Task: estimate the r2SCAN meta-GGA result for the (11-20) face of Nb4GaC2P (space group P-6m2) (slab thickness = 4.8 Å).
Answer: average nearest-neighbor distance 2.228 Å, vertical distance between the film's topmost and bottommost nuclei 3.780 Å and smallest interatomic separation 2.062 Å

Task: estimate the GGA-PBEsol result for ordered VSe0.5S0.5 (space group Pmc21) (remark: doubtful: two programs disagree under PBEsol).
Answer: extinction coefficient k at 589 nm 3.204

Task: estimate the OFR2 result for Sc3Pd2In3 (space group P-62m).
Answer: electronic density of states near the Fermi level (within about 0.2 eV) 0.597 states/eV per atom

Q: What does r2SCAN meta-GGA give for the (0001) surface of Co3Zn2Ge2 (space group R-3m) (12.9 Å film)?
A: The average nearest-neighbor distance is 2.388 Å, the vertical distance between the film's topmost and bottommost nuclei is 11.29 Å and the smallest interatomic separation is 2.294 Å.